Calculated properties

Q: What does HSE give for HoInS2 (R-3m, rhombohedral) (remark: 4f levels left out)?
A: The computed minimum direct energy gap is 2.59 eV.

Task: estimate the r²SCAN result for Zr13Ni26Si26C (I4/m, tetragonal) (without spin polarization).
Answer: heat of formation -0.79 eV per atom

Task: estimate the r²SCAN result for Ta3Cu2N (P4132).
Answer: heat of formation -0.48 eV per atom

Task: estimate the r²SCAN result for Y2Ge(100) (Pnma, orthorhombic) (remark: on the second side of (100), next to Y).
Answer: DFT-r2SCAN reaction barrier for N2 dissociation from the adsorbed molecular precursor 1.45 eV and r2SCAN final-state (FS) energy of N2 split into neighbouring adsorbates -5.23 eV